compound; system; method; remark; result
low-cristobalite SiO₂(101) with 4.9 single silanol groups per square nanometre; "reaction O-SnCl* + Sb(SiMe3)3 → O-Sn(Sb(SiMe3)2)* + SiMe3Cl (ligand swap with a co-reactant; following O-H* + SnCl2 → O-SnCl* + HCl; the grafted Sn is bonded to one O and one OH of the surface), slab model with a 1.63 nm² lateral cell"; RPBE//r²SCAN+rVV10; not checked against measurements; "activation barrier (from the adsorbed state) 1.40 eV; transition-state energy (relative to the separated reactants) 1.42 eV; reverse barrier (from the adsorbed products) 0.79 eV"
hydrogen-passivated Si(100)-2×1 surface with one H bonded to each dimer Si atom; reaction Si-H* + B(OiPr)3 → Si-B(OiPr)2* + iPrOH (ligand exchange on a hydrogen-ended surface), simulation box cross-sectional area: 1.18 nm2; r²SCAN+rVV10; not checked against measurements; "activation barrier (from the adsorbed state) 2.07 eV; transition-state energy (relative to the separated reactants) 1.49 eV; reverse barrier (from the adsorbed products) 0.68 eV; overall barrier (largest rise from any state to a later one, desorption included) 2.07 eV"
Ge(110) with one F bonded to every outermost Ge atom; "etch step Cl2(g) → Cl (on its neighbour Ge) + Cl (on the site's own Ge), with the surface's Ge-Ge (the named bond) parted (the first reaction of Cl2 near the Ge-Ge chain bond of (*Ge)(*GeF)GeF2; once the site has reacted with 1 F2), periodic surface cell, 1.36 nm² in area"; HSE06-D3(BJ)//r²SCAN+rVV10; "r2SCAN+rVV10 missed its lab check on barriers; another bond may react more easily"; "activation barrier (from the adsorbed state) 0.67 eV; transition-state energy (relative to the separated reactants) 0.37 eV; reverse barrier 2.66 eV; overall barrier (largest rise from any state to a later one) 0.67 eV"
β-Si₃N₄(10-10) surface with 4.5 NH₂ groups and 4.5 NH groups per nm²; "etch step (*N)2SiF2 + HF(g) → (*N)SiF3 + *NH (HF breaking the Si-N back bond, with a neighbouring group of the surface as the proton's relay; once the site has reacted with 1 HF), simulation box with 1.32 nm² in-plane area"; HSE06-D3(BJ)//r²SCAN+rVV10 with a ωB97M-V cluster correction; r2SCAN+rVV10 missed its lab check on barriers; "activation barrier (from the adsorbed state) 1.60 eV; transition-state energy (relative to the separated reactants) 0.78 eV; reverse barrier 1.80 eV"